Simulation summary

* Li2SnGeS4 [Cm, No. 8]: GGA-PBEsol calculated widest gap near the Fermi level 1.734 eV, calculated gap between filled and empty levels 1.734 eV
* ordered Ge0.1875Si0.8125 [Pmm2, No. 25], Si_Ge^0 defect (site 3 of 3), 32-atom cell: HSE calculated widest gap near the Fermi level 1.029 eV, calculated gap between filled and empty levels 1.029 eV
* HfNi2Si2 [I4/mmm, No. 139], Ge_Ni defect, 1 in 10: GGA-PBEsol substitution energy 2.2 eV
* ordered CdS0.4Se0.6 [C2, No. 5], (100)-oriented surface, 14.2 Å film: MACE-MPA-0 (machine-learned potential) surface energy 0.6 J/m²